Task: estimate the r2SCAN meta-GGA result for Ni3Zn2Si (space group Cmmm).
Answer: unscreened Drude plasma energy 5.98 eV, lowest principal unscreened plasma frequency 5.61 eV, lowest volume plasmon energy Ep 17.50 eV, plasmonic figure of merit −ε′/ε″ at 633 nm 0.42, absorptance averaged over the solar spectrum in the opaque limit 36 % and light transmittance τv of a 10 nm layer 42 %

Task: estimate the r²SCAN+rVV10 result for GdOBr (space group P4/nmm).
Answer: Pugh's ratio B/G 1.35, longitudinal sound velocity 3.40 km s⁻¹, transverse elastic wave velocity vt 2.08 km s⁻¹, average sound speed v_avg 2.30 km s⁻¹, T_Debye 250 K and lower limit of lattice thermal conductivity 0.56 W/(m K)